Simulation summary

At the PBEsol level, monoclinic Ga3B3N5As (No. 8) (at the lattice parameters of Al3B3N5As) shows a hole conductivity effective mass (directional harmonic mean) of 0.382 m_0.
According to r2SCAN, orthorhombic Pb3SeO6 (No. 63) (remark: doubtful) has a hole conductivity effective mass (directional harmonic mean) of 3.989 m_0.
At the PBE level, trigonal AlGaP2 (No. 156) shows a hole conductivity effective mass (directional harmonic mean) of 0.313 m_0.
At the TPSS level, monoclinic Ta3SbO10 (No. 6) (remark: doubtful) shows a hole conductivity effective mass (directional harmonic mean) of 4.772 m_0.
According to LDA, Pb2HfTiO6 (R3m) has a hole conductivity effective mass (directional harmonic mean) of 0.618 m_0.
According to LAK, trigonal InGa2BN4 (No. 156) has a hole conductivity effective mass (directional harmonic mean) of 0.552 m_0.
At the revPBE level, Tl6SiGeF14 (Cmmm) (at 1.5 GPa) (remark: doubtful) shows a hole conductivity effective mass (directional harmonic mean) of 1.135 m_0.
At the PBE level, rhombohedral ScInN2 (No. 166) shows a hole conductivity effective mass (directional harmonic mean) of 0.419 m_0, a VRH shear modulus G of 100.1 GPa, an E_Hill of 253.2 GPa, a stiffness matrix element C11 of 355.4 GPa and a stiffness matrix element C12 of 103.9 GPa.